* RuSiW [F$\bar{4}$3m]: DFT-PBEsol K$_0$ 243 GPa
* cubic perovskite strontium stannate: DFT-PBEsol VRH shear modulus G 94.00 GPa, polycrystalline Young's modulus (Hill) 235.0 GPa, c$_{11}$ 306.7 GPa, c$_{12}$ 81.81 GPa, c$_{44}$ 83.37 GPa
* CoFe2O4 [F-43m]: DFT-PBE crystal density 5.301 g/cm3, avg. NN distance r$_{NN}$ 1.938 Å, unit-cell parameter a 8.378 Å, average Fe-site bond length (6 nearest neighbors) 2.047 Å [experiment: CoFe2O4 (Fd-3m): density = 5.3 g/cm³ (given as specific gravity)]
* SSeZr, 2D sheet: LDA (VWN) calculated minimum direct band gap 1.199 eV
* Zn4ZrP2As2 [P4/mmm], +1% biaxial strain in the (001) plane: DFT-PBEsol strain perpendicular to the (001) plane -0.598 %
* CoF$_4$Ni [Cmmm], +1.2% biaxial strain in the (001) plane: DFT-PBE cell volume per atom 12 Å³ per atom
* Bi$_2$Pb$_3$ [P$\bar{3}$m1]: PET-OMat-S (machine-learned potential) (remark: doubtful: it relaxed to a cell whose proportions differ from the given one's by over 8%) cell volume per atom 36 Å³ per atom
* CdTe [P6422]: DFT-PBEsol crystal density 6.559 g/cm3, avg. NN distance r$_{NN}$ 2.838 Å, unit-cell parameter a 4.527 Å, c-axis lattice parameter 10.27 Å, average Cd-site bond length (4 nearest neighbors) 2.838 Å [experiment: CdTe (cubic, F-43m): density = 5.86 g/cm³]